| formula | case | method | remark | result |
|---|---|---|---|---|
| SiF$_{4}$ on GaN(0001), top Ga atoms three-quarters NH$_{2}$-terminated and one-quarter NH$_{3}$-terminated | non-dissociative adsorption, θ = 0.95 nm⁻² | RPBE-D3//r²SCAN+rVV10 | not checked against measurements; the slab has an unscreened polarization field | adsorption energy (negative if bound) -0.25 eV |
| AlH(CH$_{3}$)$_{2}$* on Al-terminated θ-CuAl$_{2}$(001) with 2.2 dmap/nm² | 1.83 nm² cell, dmap: 1-dimethylamino-2-propoxide | optB88-vdW//rev-vdW-DF2 | the same calculation in rev-vdW-DF2 missed its lab check on clean surfaces; the layer rearranges into a higher form than its reference, and a lower one may exist | adsorption energy E$_{ads}$ (negative = bound) -1.51 eV |
| TiF4 adsorbed on Si-terminated C54-TiSi2(111) precovered with 13.2 F per nm² | 1.36 nm² cell | optB88-vdW//rev-vdW-DF2 | the same calculation in rev-vdW-DF2 missed its lab check on clean surfaces; the surface itself rearranges; the layer rearranges into a lower form than its reference; an adsorbed state may be short-lived; the layer has a lower arrangement that the search missed; the search may have missed a lower arrangement of the layer; may include a further rebuilding of the surface; the layer is metastable | adsorption energy E$_{ads}$ (negative = bound) -0.46 eV; shift in adsorption energy vs. the clean surface (positive if weaker) -0.15 eV |
| Al(N(CH$_{3}$)$_{2}$)2F adsorbed on the Al/Ru-terminated RuAl(110) surface | - | r²SCAN+rVV10//rev-vdW-DF2 | the same calculation in rev-vdW-DF2 missed its lab check; the slab's lower magnetic state isn't used | adsorption energy E$_{ads}$ (negative = bound) -3.26 eV; ΔE$_{form}$, energy zero set by solid Al and CH$_{4}$, NH$_{3}$, HF and H$_{2}$ gases -0.81 eV |
| SiF$_{4}$ on the (111) surface of platinum | - | r²SCAN+rVV10//rev-vdW-DF2 | the same calculation in rev-vdW-DF2 missed its lab check | adsorption energy E$_{ads}$ (negative = bound) -0.34 eV; formation energy relative to HF(g), SiH$_{4}$(g) and H$_{2}$(g) -5.87 eV |
| O$_{2}$ on Ir(111) with 2.5 Me-amd nm⁻² preadsorbed | 1.61 nm² cell, Me-amd: N,N'-dimethylacetamidinate | r²SCAN+rVV10//rev-vdW-DF2 | the same calculation in rev-vdW-DF2 missed its lab check on clean surfaces; an adsorbed state may be short-lived | adsorption energy E$_{ads}$ (negative = bound) -1.86 eV |
| AlH(CH3)2 adsorbed on Al/Ni-terminated NiAl(110) precovered with 5.3 CH3 per nm² | 0.94 nm² cell | r²SCAN+rVV10//rev-vdW-DF2 | the same calculation in rev-vdW-DF2 missed its lab check on clean surfaces | adsorption energy E$_{ads}$ (negative = bound) -2.27 eV; shift in adsorption energy vs. the clean surface (positive if weaker) -0.18 eV |
| WCl5 adsorbed on hydroxylated monoclinic HfO2(001), with 7.6 bridging OH per nm² | coverage 0.95 per nm², intact | ωB97M-V//r²SCAN+rVV10 | not checked against measurements; a bond of the surface opens | adsorption energy (negative if bound) -2.98 eV |
| BCl$_{3}$ on clean Si(111)-(2×2) with adatoms and rest atoms | non-dissociative adsorption, θ = 0.65 nm⁻² | r²SCAN+rVV10 | this method missed its lab check; at best metastable, as a reacted form is lower in r2SCAN+rVV10 | adsorption energy (negative if bound) -1.40 eV |
| GaMe3 adsorbed on bare monoclinic ZrO2(001) | coverage 0.93 per nm², intact | r²SCAN+rVV10 | not checked against measurements; the surface is metastable, as it has a lower form | adsorption energy (negative if bound) -1.61 eV |
| CH$_{3}$CH$_{2}$OH adsorbed on CH$_{2}$CHCH$_{2}$-precovered Rh(111) with 3.0 CH$_{2}$CHCH$_{2}$ per nm² | surface cell area 1.01 nm² | r²SCAN+rVV10//rev-vdW-DF2 | the same calculation in rev-vdW-DF2 missed its lab check on clean surfaces; the slab's lower magnetic state isn't used | adsorption energy E$_{ads}$ (negative = bound) -0.72 eV |
| Ru(tmm)(CO)3 adsorbed on Ru(0001) precovered with 7.5 CO per nm² | 1.59 nm² cell, tmm: trimethylenemethane | optB88-vdW//rev-vdW-DF2 | the same calculation in rev-vdW-DF2 missed its lab check on clean surfaces | adsorption energy E$_{ads}$ (negative = bound) -2.33 eV |